[LDA] ThOSe (P4/nmm), (100) surface, 8.0 Å film: E_vac − E_VBM = 4.9 eV